Calculated properties

calcium lanthanum zirconium oxide (CaLa2ZrO6) [R-3], (11-20) face, 11.9 Å slab
functional: PBEsol
ionization potential (IP): 5.3 eV

tin sulfide (Sn5S6) [C2/m], (0 1 0) face, 16.9 Å slab
functional: HISS
ionization potential (IP): 5.4 eV

beryllium cadmium selenide (BeCdSe2) [I-42d], (1 1 0) face, 8.0 Å slab
functional: HLE16
ionization potential (IP): 7.3 eV

calcium arsenide (CaAs) [P-62m], (10-10) face, 4.5 Å slab
functional: r2SCAN
ionization potential (IP): 2.8 eV

(1 1 0) Pb7S3Se4 surface [C2/m], 8.3 Å slab
functional: TM
ionization potential (IP): 4.8 eV

bismuth aluminum oxide (BiAlO3) [Pcca], (0 0 1) face, 14.7 Å slab
functional: SOGGA
ionization potential (IP): 5.4 eV

(0 1 0) Al2GaAs2Sb surface [Imm2], 6.2 Å slab
functional: LDA
ionization potential (IP): 4.8 eV

(0 1 0) AlNaAsO4F surface [C2/c], 8.5 Å slab
functional: optPBE-vdW
ionization potential (IP): 4.5 eV